Calculated properties

Q: What does DFT-r2SCAN give for K2CeSi3O9 [P6_3/m, hexagonal]?
A: The E_f is -3.01 eV atom⁻¹.